Computed values

Ti2TaNbNi4Al8 (Fmm2) was studied in r2SCAN (remark: doubtful: it includes the strain energy of another functional's geometry), where its formation energy referenced to the Pmm2 phases of TiTaNi2Al4 and TiNbNi2Al4 equals -0.423 meV/atom.